| crystal | space group | method | incompressibility [GPa] |
|---|---|---|---|
| CaIn₂P₂ | R3̄m | r²SCAN | 60 |
| TiZr₄S₃Se₇ | P3m1 | rVV10 | 37 |